Simulation summary

r²SCAN+rVV10 predicts that IrLa<sub>3</sub>Te<sub>2</sub> (space group Fddd, #70) has an E<sub>f</sub> of -1.50 eV/atom.
r²SCAN+rVV10 predicts that AgBr<sub>6</sub>GeK<sub>2</sub> (space group P2<sub>1</sub>/c, #14) has a NN Ge–Br separation of 2.64 Å, a NN Ag–Br separation of 2.74 Å and a NN K–Br separation of 3.31 Å.
r2SCAN gives Zn<sub>3</sub>(PO<sub>4</sub>)<sub>2</sub>·H<sub>2</sub>O (space group P2<sub>1</sub>/c, #14) a mean atomic volume of 11.0 Å3/atom.
r²SCAN+rVV10 predicts that elpasolite CLLC has a highest-frequency Cl NQR line of 2.23 MHz.
r2SCAN gives Li3AlBi2 (space group Ibam) a conduction-band density-of-states effective mass of 0.36 m_0, an effective density of states at the conduction band edge at 300 K of 5.5e+18 cm^-3, a ΔE to next CB of 0.76 eV, a hole effective mass m<sub>p</sub>* of 0.30 m_0, a m<sub>h</sub>* (DOS) of 0.38 m_0 and an effective DOS N<sub>v</sub> (T = 300 K) of 6e+18 cm^-3.
r2SCAN gives Al<sub>2</sub>AuY<sub>2</sub> (space group P4/mbm, #127) a mean atomic volume of 22.0 Å3/atom.
r²SCAN+U predicts that Gd211 (space group Pnma, #62) has a convex hull distance ΔE<sub>hull</sub> of 0.0 meV/atom and a crystal density of 7.76 g cm⁻³.
r²SCAN+rVV10 predicts that GaGePSr<sub>2</sub> (space group P2<sub>1</sub>/m, #11) has an average QTAIM atomic volume of Sr of 21.0 Å3, an average QTAIM atomic volume of Ga of 23.1 Å3, an average QTAIM atomic volume of Ge of 41.0 Å3 and an average QTAIM atomic volume of P of 34.3 Å3.